Computed values

Cu2HgSiTe2Se2 (C2) by HSE => theoretical least direct gap 0.80 eV, theoretical band gap with spin-orbit coupling 0.69 eV
BaGeSi3O9 (P-6c2) by HSE => theoretical least direct gap 6.22 eV, theoretical band gap with spin-orbit coupling 6.00 eV